DFT-r2SCAN predicts that Mg-site Cd in Au2YMg (P63/mmc) (1 out of 8) has a substitutional energy of 0.38 eV.